Simulation summary

r²SCAN ΔSCF on r²SCAN+rVV10 geometries gives a surface Cu atom (bonded to 9 Cu, and to O of the adsorbate; 0.1 Å above the adsorbate-free surface's top heavy atom) beside intact adsorbed POCl3 on clean Cu(111) (coverage 1.14 per nm²) (remark: its lab check passed, but had no case like this; at best metastable, as a reacted form is lower) a Cu 2p3/2 BE (vs. EF, one-point calibration to experiment) of 932.46 eV, a XPS chemical shift of Cu 2p3/2 from the substrate component of -0.34 eV, a ΔBE_initial(Cu 2p3/2) vs. substrate peak of -0.38 eV and a Cu 2p3/2 final-state shift vs. the substrate line of 0.04 eV.